MgH4TeO6 (P1); r²SCAN+rVV10; net magnetic moment 0.00 μB per atom
Li7H3O2 (I4/mmm); r2SCAN; net magnetic moment 0.00 μB per atom
LiCaP (Pnma); LAK; net magnetic moment 0.00 μB per atom
CaTh₂NbSn₅ (Cmcm); r2SCAN; net magnetic moment 0.00 μB per atom
beta-cristobalite-type GeO2 (I-42d); r2SCAN; net magnetic moment 0.00 μB per atom
BaCdH₄ (P2₁/m); PBEsol; net magnetic moment 0.00 μB per atom
ZrZn₂Al (P4/mmm); r2SCAN; net magnetic moment 0.00 μB per atom
Co₃O₃(OH) (Pm); r²SCAN+U (remark: the magnetic order is undecided); net magnetic moment 0.25 μB per atom